r2SCAN+rVV10 predicts that the band of the Ge-H stretch of GeH bonded to three Si (one mode per cell) at the reacting site before the step H* + H* → H2(g) (at the two atoms of one dimer (Si-H and Ge-H)) on slab of Si(001) with an otherwise unterminated 2×1 surface (2.4 nm² surface cell) has a harmonic wavenumber of 2075 cm-1, an anharmonic wavenumber (Morse estimate) of 1995 cm-1 and a harmonic wavenumber with D in place of H of 1477 cm-1.